{"formula": "monoclinic InTaO4 (110) covered by cubic PbS (110)", "xc": "r²SCAN+rVV10 with HSE06 band edges", "remark": "this method missed its lab check", "conduction offset (film less substrate) [eV]": -1.85}
{"formula": "R-3m TlBiS2(0001) on P42/nmc HfO2(101)", "xc": "r²SCAN+rVV10 with HSE06 band edges", "remark": "this method missed its lab check", "conduction offset (film less substrate) [eV]": -2.46}
{"formula": "F-43m GaN(110) on Fm-3m PbS(100)", "xc": "r²SCAN+rVV10 with HSE06 band edges", "remark": "this method missed its lab check", "conduction offset (film less substrate) [eV]": 1.26}
{"formula": "orthorhombic BaNb2O6 (010) covered by cubic PbSe (110)", "xc": "r²SCAN+rVV10 with HSE06 band edges", "remark": "this method missed its lab check", "conduction offset (film less substrate) [eV]": -0.85}
{"formula": "monoclinic Li3TaO4 (001) covered by orthorhombic PdSe2 (001)", "xc": "r²SCAN+rVV10 with HSE06 band edges", "remark": "this method missed its lab check", "conduction offset (film less substrate) [eV]": -3.32}
{"formula": "Fm-3m PbS(100) on Im-3 IrAs3(100)", "xc": "r²SCAN+rVV10 with HSE06 band edges", "remark": "this method missed its lab check", "conduction offset (film less substrate) [eV]": -0.73}
{"formula": "rhombohedral Ba2BiSbO6 (10-14) covered by cubic TaRuSb (110)", "xc": "r²SCAN+rVV10 with HSE06 band edges", "remark": "this method missed its lab check", "conduction offset (film less substrate) [eV]": 0.12}
{"formula": "cubic PoO2 (110) covered by orthorhombic GdGaO3 (001)", "xc": "r²SCAN+rVV10 with HSE06 band edges", "remark": "4f levels left out; this method missed its lab check", "conduction offset (film less substrate) [eV]": 3.55}
{"formula": "tetragonal BaTe3 (001) covered by monoclinic Bi2In4S9 (100)", "xc": "r²SCAN+rVV10 with HSE06 band edges", "remark": "this method missed its lab check", "conduction offset (film less substrate) [eV]": -0.26}
{"formula": "cubic PbS (100) covered by orthorhombic SrSnO3 (010)", "xc": "r²SCAN+rVV10 with HSE06 band edges", "remark": "this method missed its lab check", "conduction offset (film less substrate) [eV]": 0.47}
{"formula": "P21/m ZrS3(001) on R-3m GeSb2Te4(0001)", "xc": "r²SCAN+rVV10 with HSE06 band edges", "remark": "this method missed its lab check", "conduction offset (film less substrate) [eV]": -0.20}
{"formula": "tetragonal Pb2ZrTiO6 (100) [perovskite (110)] covered by tetragonal Si3Ge (210) [diamond structure (310)]", "xc": "r²SCAN+rVV10 with HSE06 band edges", "remark": "this method missed its lab check", "conduction offset (film less substrate) [eV]": 0.87}